First-principles data

melt-quenched amorphous AlLaYHfO$_{x}$ (Al:La:Y:Hf = 54:25:13:8); DFT-r2SCAN (remark: a learned potential made the glass); static k value: 15.9
amorphous Sn51Zn25Si24 oxide; r2SCAN+rVV10 (remark: a learned potential made the glass); density (d): 5.292 g/cm3; Young modulus: 98.9 GPa; avg. CN of cations: 5.00; bond length averaged over all bonds: 1.963 Å; formation energy per atom (E$_{form}$): -2.00 eV per atom
melt-quenched amorphous Ge–Te–Se (44 at.% Ge, 17 at.% Te and 39 at.% Se); r2SCAN with HSE06's shift (remark: a learned potential made the glass); refractive index at a wavelength of 1550 nm: 3.660
melt-quenched amorphous Si–As–Se (39 at.% Si, 24 at.% As and 37 at.% Se); r2SCAN with HSE06's shift (remark: a learned potential made the glass); refractive index at a wavelength of 1550 nm: 2.699
melt-quenched amorphous BGeSiO$_{x}$ (B:Ge:Si = 44:36:20); r2SCAN with HSE06's shift (remark: a learned potential made the glass); calculated optical band gap (Tauc): 6.11 eV; refractive index at a wavelength of 633 nm: 1.527
melt-quenched amorphous In–Sb–Te (12 at.% In, 48 at.% Sb and 40 at.% Te); r2SCAN with HSE06's shift (remark: a learned potential made the glass); refractive index at a wavelength of 1550 nm: 5.515
melt-quenched amorphous TaBaTiZrO$_{x}$ (Ta:Ba:Ti:Zr = 52:19:17:12); DFT-r2SCAN (remark: a learned potential made the glass); static k value: 18.6
a-Zr–Co–Si (60 at.% Zr, 15 at.% Co and 25 at.% Si); DFT-r2SCAN (remark: a learned potential made the glass); density (d): 6.276 g/cm3; CN_avg: 11.9; bond length averaged over all bonds: 2.980 Å; formation energy per atom (E$_{form}$): -0.438 eV per atom